{"compound": "inner-sphere complex formation in water ([Al(H2O)6]³⁺ + Br⁻ ⇌ [AlBr(H2O)5]²⁺ + H2O)", "method": "ωB97M-V/SMD//B3LYP-D4 with no outer waters", "remark": "this method missed its lab check; the method's mean absolute error on like measurements is 8.1 log units", "log10 K_assoc at T = 25 °C": 2.1, "ΔrG⦵(25 °C) [kJ mol⁻¹]": -12.2}
{"compound": "(0001) surface of graphite", "system": "one impact of a neutral 30 eV Ar atom, projectile launched perpendicular to the surface, aimed to miss one top-layer carbon atom by 0.08 Å and another by 1.36 Å, 0 K target, depths taken from the highest host atom, negative above it", "method": "r2SCAN molecular dynamics", "remark": "one trajectory, not a mean", "change in potential energy ΔU at t = 69 fs [eV]": 15.58, "change in potential energy ΔU at t = 82.2 fs [eV]": 11.67, "change in potential energy ΔU at t = 93.3 fs [eV]": 11.16, "change in potential energy ΔU at t = 135.7 fs [eV]": 12.16}